At the GGA-PBE level, BiPdPtSn [P3m1] (periodic 1/1 multilayer) shows a density of states within about 0.4 eV of the Fermi energy of 0.463 states/eV per atom.
According to GGA-PBE, Fe2Co2N [P4/mmm] has a density of states within about 0.4 eV of the Fermi energy of 1.019 states/eV per atom, a degree of spin polarisation around E_F of -50.59 % and a maximum site-projected spin moment of 2.370 μ_B.
At the WC level, TiPt2NiSi4 [Pm] (remark: doubtful: the average over energy may be far from the value at the Fermi level itself, and can even change the other way) shows a density of states within about 0.4 eV of the Fermi energy of 0.539 states/eV per atom.
At the r2SCAN+rVV10 level, MnSi2W [Amm2] shows a density of states within about 0.4 eV of the Fermi energy of 0.592 states/eV per atom.